Calculations on the (0 1 0) face of CuSe2 (copper diselenide) [Pnnm, orthorhombic] (slab thickness = 9.2 Å) with GGA-PBEsol yield a density of states within about 0.2 eV of the Fermi level of 0.502 states/eV per atom. Calculations on the (0 1 0) face of Hf1 Ni1 P1 Zr1 [P2_1/m, monoclinic] (slab thickness = 7.2 Å) with GGA-PBE yield a density of states within about 0.2 eV of the Fermi level of 0.856 states/eV per atom. Calculations on a two-dimensional crystal of 2H-niobium disulfide [P6_3/mmc, hexagonal] (1 ML) with LDA yield a density of states within about 0.2 eV of the Fermi level of 0.854 states/eV per atom. Calculations on the (101) surface of Zr2Fe [I4/mcm] (10.4 Å film) with GGA-PBEsol yield a density of states within about 0.2 eV of the Fermi level of 1.234 states/eV per atom. Calculations on Rh1 Ru2 [P-3m1, trigonal] with GGA-PBE yield a density of states within about 0.2 eV of the Fermi level of 1.061 states/eV per atom and a mean Fermi velocity of 5.181 10⁵ m/s. Calculations on the (1 0 0) face of Ga1 Sb1 Ti1 [Fdd2, orthorhombic] (slab thickness = 6.6 Å) with rev-vdW-DF2 yield a density of states within about 0.2 eV of the Fermi level of 0.873 states/eV per atom. With r²SCAN, we obtain for the (001) surface of WNbSi4 [I41/amd] (8.0 Å film) a density of states within about 0.2 eV of the Fermi level of 0.376 states/eV per atom. With LDA, we obtain for a two-dimensional crystal of NbSe2 (niobium diselenide) [P6_3/mmc, hexagonal] (N = 3 layers) a density of states within about 0.2 eV of the Fermi level of 0.620 states/eV per atom. With GGA-PBEsol, we obtain for a slab model of the (110) surface of Co1 Hf1 Si1 (thickness t ≈ 8 Å (ordered-cell indices)) a density of states within about 0.2 eV of the Fermi level of 0.768 states/eV per atom and a largest spin moment on one atom of 0.000 μB. Calculations on MnP-type iridium monosilicide [Pnma, orthorhombic] with GGA-PBEsol yield a density of states within about 0.2 eV of the Fermi level of 0.369 states/eV per atom. Calculations on a slab model of the (11-20) surface of MoB2 (molybdenum diboride) (t ≈ 11 Å, outermost Mo atoms replaced with Cr) with GGA-PBEsol yield a density of states within about 0.2 eV of the Fermi level of 0.460 states/eV per atom, a spin polarisation near the Fermi level of 3.00 % and a largest spin moment on one atom of 1.783 μB. With optB86b-vdW, we obtain for the (1 0 0) face of WGe2 (tungsten digermanide) [I4/mmm, tetragonal] (slab thickness = 5.0 Å) a density of states within about 0.2 eV of the Fermi level of 0.512 states/eV per atom. With PW91, we obtain for the (0 0 1) face of Mo1 W2 [Fmmm, orthorhombic] (slab thickness = 6.7 Å) a density of states within about 0.2 eV of the Fermi level of 0.931 states/eV per atom. Calculations on the (1 1 0) face of Cu1 Sn4 [Ccce, orthorhombic] (slab thickness = 11.1 Å) with r2SCAN+SOC yield a density of states within about 0.2 eV of the Fermi level of 0.427 states/eV per atom. Calculations on a slab model of the (110) surface of Si4 Ta1 Ti1 (thickness t ≈ 8 Å (ordered-cell indices)) with r²SCAN yield a density of states within about 0.2 eV of the Fermi level of 0.489 states/eV per atom. Calculations on Ag (silver) [Fm-3m, cubic] with SCC-DFTB (tight binding) yield a density of states within about 0.2 eV of the Fermi level of 0.337 states/eV per atom and a mean Fermi velocity of 11.68 10⁵ m/s.